Calculated properties

r²SCAN on r²SCAN+rVV10 geometries run on bare, unpassivated (110) RuAl, reacted SiH2I2 (split into SiH (on Ru), H (on Ru), I (on Ru) and I (on Al and Ru)), adsorbate coverage of 1.00 per nm² (remark: other products may be lower) finished: work function (WF) of the surface with the adsorbed species = 4.58 eV
r²SCAN on r²SCAN+rVV10 geometries run on bare Cu(111), intact adsorbed CH3I, coverage 1.14 per nm² finished: work function (WF) of the surface with the adsorbed species = 3.84 eV